First-principles data

[r2SCAN+rVV10] CoAu2Mo2Te5 (P-1, #2) (remark: the magnetic order is undecided): magnetization M = 0.10 Bohr magnetons per atom
[DFT (r2SCAN)] Ta5B3 (I4/mcm, #140): magnetization M = 0.00 Bohr magnetons per atom
[r2SCAN+rVV10] Ti2CN4 (P-1): magnetization M = 0.00 Bohr magnetons per atom
[r2SCAN+rVV10] NiS (P-3m1, #164): magnetization M = 0.00 Bohr magnetons per atom
[r2SCAN+rVV10] AlSi2Bi (Pm): magnetization M = 0.00 Bohr magnetons per atom
[DFT (r2SCAN)] ScZrFe4 (F-43m, #216): magnetization M = 1.16 Bohr magnetons per atom
[r2SCAN+rVV10] In3AsS6 (C2, #5): magnetization M = 0.00 Bohr magnetons per atom
[r2SCAN+rVV10] GeSiSe4 (C2/m, #12): magnetization M = 0.00 Bohr magnetons per atom
[r2SCAN+U+rVV10] La2BiNiO6 (P-1, #2): magnetization M = 0.00 Bohr magnetons per atom
[r2SCAN+rVV10] TlInSiF6 (Cmme, #67): magnetization M = 0.00 Bohr magnetons per atom
[DFT (r2SCAN)] Co3WN5 (P3m1, #156): magnetization M = 0.04 Bohr magnetons per atom
[DFT (r2SCAN)] InGe3N3 (P-3): magnetization M = 0.00 Bohr magnetons per atom
[DFT (r2SCAN)] BaSm2CuO5 (P4/mbm, #127) (remark: 4f moments left out): magnetization M = 0.00 Bohr magnetons per atom
[DFT (PBEsol)] Gd4NiCr2TiO12 (P-1): magnetization M = 1.20 Bohr magnetons per atom
[r2SCAN+rVV10] HgCd2BeTe4 (Pc, #7): magnetization M = 0.00 Bohr magnetons per atom
[r2SCAN+rVV10] RuIr2O7 (P42/mmc) (remark: the magnetic order is undecided): magnetization M = 0.15 Bohr magnetons per atom
[DFT (r2SCAN)] Sr3HfO5 (Pmc21): magnetization M = 0.00 Bohr magnetons per atom
[DFT (r2SCAN)] Ca2RhSi (P21/c, #14): magnetization M = 0.00 Bohr magnetons per atom
[DFT (PBEsol)] Co3ZnC (Pm-3m): magnetization M = 0.20 Bohr magnetons per atom
[r2SCAN+U] SrTi3O4 (P-1, #2): magnetization M = 0.00 Bohr magnetons per atom
[DFT (r2SCAN)] Y2TiO5 (P21/c, #14): magnetization M = 0.00 Bohr magnetons per atom
[DFT (r2SCAN)] BaNiC (P4322, #95) (remark: the magnetic order is undecided): magnetization M = 0.06 Bohr magnetons per atom
[DFT (r2SCAN)] Nb2MnFe3 (P63/mmc, #194): magnetization M = 0.35 Bohr magnetons per atom
[r2SCAN+U+rVV10] GeW2O7 (P1, #1): magnetization M = 0.00 Bohr magnetons per atom